{"compound": "pristine Al(111) after an uptake of 14.5 Cl atoms nm⁻²", "system": "recoil ejection of Cl from the surface, kick along the outward normal to the Cl atom, which has 1 Cl-Al bond to the surface and is outermost, 0.83 nm² cell at 0 K, one trajectory after a recoil of 4.307 eV, the departing fragment being the kicked atoms with any ligands that hung on them, less any that have broken away", "method": "r2SCAN molecular dynamics", "peak force opposing the fragment's departure [eV/Å]": 3.14, "rise of the departing fragment at the peak restoring force [Å]": 1.76}
{"compound": "initially bare monoclinic HfO2(-111), then modified (O replaced by 2 F: 3.1 per nm²)", "system": "recoil ejection of HfF from the surface, kick along the outward normal to the group HfF as a whole with ligands that it shared with its neighbours, which has 4 Hf-O, 2 Hf-F and 1 F-Hf bonds to the surface and whose Hf lies 1.78 Å below the highest atom, 1.31 nm² cell at 0 K, one trajectory after a recoil of 16.55 eV, the departing fragment being the kicked atoms with any ligands that hung on them, less any that have broken away", "method": "r2SCAN molecular dynamics", "remark": "may be off, as the trajectory didn't conserve energy well", "peak force opposing the fragment's departure [eV/Å]": 7.10, "rise of the departing fragment at the peak restoring force [Å]": 0.74}